Calculated properties

| Formula | Symmetry | Case | Method | Remark | Result |
|---|---|---|---|---|---|
| c-BN | - | boron vacancy complexed with a sulfur dopant on a nitrogen site, charge +1, spin 1/2, about Cs symmetry, nucleus: B with 4 N at 1.55 to 1.58 Å, 1.55 Å from the atom with the most spin, mean of 2 alike | r2SCAN on HSE06 geometries | may be spin-contaminated | e²qQ/h for ¹¹B 0.32 MHz; Voronoi atomic spin population ρ -0.005 electrons |
| orthorhombic N2OSi2 | Cmc2_1, #36 | nitrogen-on-oxygen antisite defect complexed with a boron dopant on a silicon site, charge 0, spin 1, about C1 symmetry, nucleus: B with 4 N at 1.55 to 1.59 Å, part of the defect, 1.59 Å from the atom with the most spin | HSE | - | e²qQ/h for ¹¹B 0.97 MHz; quadrupolar asymmetry parameter ηQ 0.13; Voronoi atomic spin population ρ -0.025 electrons; PAW-sphere s spin population of the atom -0.007 electrons; PAW-sphere p spin population of the atom -0.027 electrons |